Simulation summary

Q: What does DFT (r2SCAN) give for ScZrRu in C2/m?
A: The volume is 20.1 Å³ per atom.